* MgHg (Pm-3m): DFT-PBE density 8.70 g/cm³, energy above competing phases -48 meV/atom, cohesive energy 1.07 eV/atom, states at Fermi level 0.35 per eV per atom
* K2SnO2 (P212121): DFT-r2SCAN density 3.50 g/cm³, energy above competing phases -12 meV/atom, cohesive energy 3.69 eV/atom
* trigonal Th2N2Te (No. 164): DFT-r2SCAN density 9.35 g/cm³, energy above competing phases 83 meV/atom, cohesive energy 6.74 eV/atom [lab value: Th2N2Te ((Na0.25Bi0.75)2O2Cl type, I4/mmm): density 9.44 g/cm³ (X-ray density)]
* tetragonal BaSm2PtO5 (No. 127): DFT-r2SCAN density 8.96 g/cm³, energy above competing phases -33 meV/atom
* hexagonal LaMg3P3 (No. 194): DFT-PBEsol density 3.13 g/cm³
* rhombohedral Y3Ni7B2 (No. 166): DFT-r2SCAN density 7.37 g/cm³, energy above competing phases 9 meV/atom, cohesive energy 5.24 eV/atom, states at Fermi level 0.59 per eV per atom
* monoclinic Zr2Cu3P4 (No. 6): DFT-r2SCAN density 5.52 g/cm³, cohesive energy 4.84 eV/atom, states at Fermi level 0.26 per eV per atom
* tetragonal silver indium sulfide: DFT-r2SCAN density 4.84 g/cm³, energy above competing phases -31 meV/atom, cohesive energy 3.37 eV/atom [lab value: density 5 g/cm³ (chalcopyrite, low-temperature form)]
* orthorhombic Cs2CdS2 (No. 72): r2SCAN+rVV10 density 4.29 g/cm³, energy above competing phases -37 meV/atom, cohesive energy 3.02 eV/atom
* cubic LiPt (No. 221): r2SCAN+rVV10 density 13.62 g/cm³, energy above competing phases 125 meV/atom, cohesive energy 4.34 eV/atom, states at Fermi level 0.32 per eV per atom
* tetragonal PrFe2P2 (No. 139), NM calculation: DFT-r2SCAN density 6.82 g/cm³, states at Fermi level 0.546 per eV per atom
* trigonal Cs2F (No. 164): vdW-DF3-opt2 density 3.42 g/cm³, states at Fermi level 0.436 per eV per atom
* rhombohedral zirconium nitride iodide (No. 166): r2SCAN+rVV10 density 6.10 g/cm³, energy above competing phases 13 meV/atom, cohesive energy 5.73 eV/atom [lab value: ZrNI (FeOCl type, Pmmn): density 5.31 g/cm³ (X-ray density, X-ray powder diffraction)]
* tetragonal ThCuAsP (No. 129): DFT-r2SCAN density 8.69 g/cm³, energy above competing phases 64 meV/atom, cohesive energy 4.98 eV/atom, states at Fermi level 0.30 per eV per atom
* RbGeCl3 (P21/m): r2SCAN+rVV10 density 2.97 g/cm³, energy above competing phases -28 meV/atom, cohesive energy 3.33 eV/atom
* monoclinic Na3Sm2Er3Cl18 (No. 6): r2SCAN+rVV10 density 4.26 g/cm³, energy above competing phases 49 meV/atom
* tetragonal Li2PbZrF8 (No. 82): DFT-r2SCAN density 5.14 g/cm³, energy above competing phases 12 meV/atom, cohesive energy 4.94 eV/atom
* tetragonal LiYTe2 (No. 141): r2SCAN+rVV10 density 5.07 g/cm³, energy above competing phases 26 meV/atom, cohesive energy 4.24 eV/atom
* 2H-TaS2 (P63/mmc): rev-vdW-DF2 density 7.10 g/cm³, states at Fermi level 0.79 per eV per atom [lab value: density 6.86 g/cm³ (hexagonal)]
* trigonal YAcUO6 (No. 156): DFT-r2SCAN density 8.49 g/cm³, energy above competing phases 36 meV/atom, cohesive energy 7.00 eV/atom
* BeNiF6 (P-1): r2SCAN+rVV10 density 3.14 g/cm³, energy above competing phases 55 meV/atom, cohesive energy 4.04 eV/atom
* ε-bismuth oxide: DFT-r2SCAN density 8.51 g/cm³, energy above competing phases -48 meV/atom, cohesive energy 3.90 eV/atom [lab value: Bi2O3 (P21/c): cohesive energy 3.61 eV per atom (heats of formation); Bi2O3 (bismite, P21/c): density 9.37 g/cm³]
* trigonal LaNdThAl6 (No. 164): DFT-r2SCAN density 5.71 g/cm³, energy above competing phases 25 meV/atom, states at Fermi level 0.50 per eV per atom
* AgSb2Te4 (R-3m): r2SCAN+rVV10 density 6.84 g/cm³, energy above competing phases -1 meV/atom, cohesive energy 2.80 eV/atom, states at Fermi level 0.41 per eV per atom